Compound & Symmetry & Case & Functional & Remark & Result \\
\hline
trigonal BaSi2 & P-3m1 & +0.75% biaxial strain in the (10-10) plane & SOGGA & - & softest optical mode frequency at q = 0 (negative if unstable) 145.5 cm⁻¹ \\
rhombohedral MoWO6 & R3m, no. 160 & at 4 GPa & HSE06 & without LO-TO splitting & ω_max(Γ) 1117 cm⁻¹ \\
orthorhombic HfCd2O4 & Cmmm, no. 65 & - & PBEsol & - & ΔH_f -2.03 eV per atom \\
Mg2ZnC3N6 & C2/m & at 4 GPa & r2SCAN & - & softest optical mode frequency at q = 0 (negative if unstable) 144.0 cm⁻¹; one-third of the trace of the high-frequency dielectric tensor 3.635; polarization-averaged long-wavelength refractive index 1.907 \\